Formula  Symmetry  Method  Difference between the highest and lowest linear thermal expansion coefficients along the crystallographic axes over 300–1200 K, from molecular dynamics with a DFT-corrected machine-learning potential [ppm/K]  Magnitude of the mean CLTE, 300 K to 1200 K [ppm/K]
GdGaO3  Pnma  PET-OMat corrected by r2SCAN  7.5  11.6